Calculated properties

crystal, symmetry, functional, volume [Å³/atom]
RbCu2ThCl8, P-1, r2SCAN+U+rVV10, 27.4
TbAl3Cl12, P3112, r2SCAN+rVV10, 29.6
Fe7Co2, P-3m1, DFT (r2SCAN), 11.5
PaEuBa₂O₆, P2₁/c, DFT (r2SCAN), 17.1
AlCuNiZr, F4̄3m, DFT (r2SCAN), 14.5
TiMgCu₂Se₄, I4̄2m, DFT (r2SCAN), 22.8
AlK₂RbAs₂, Ibam, r2SCAN+rVV10, 32.0
CuPd₂Ni, P4/mmm, DFT (r2SCAN), 13.1